monoclinic Ru2Mo2V3TiN4 [C2, No. 5] was studied in LDA (remark: doubtful: it includes the strain energy of another functional's geometry), where its alloy formation enthalpy from the Imm2 parent compounds Ti2MoRuN2 and V2MoRuN2 equals 5.573 meV per atom.